Calculated properties

1. OH-terminated α-cristobalite SiO$_2$(101) bearing 4.9 single Si–OH groups per square nanometer, C atom (in C7H13HfN2; bonded to 3 H and N; one of 2 alike) of the adsorbed product of the step O-Hf(C5H5)(NMe2)2* + NH3 → O-Hf(C5H5)(NH2)(NMe2)* + HNMe2 (earlier: HfCp(NMe2)3 binds at O-H and loses NMe2 as HNMe2), coverage 0.61 per nm²: HSE06 ΔSCF on r2SCAN+rVV10 geometries (remark: not checked against measurements; the product may have lower forms) core-level C 1s binding-energy shift (relative to C bonded to 3 H and N in gaseous HfCp(NMe2)3) 0.45 eV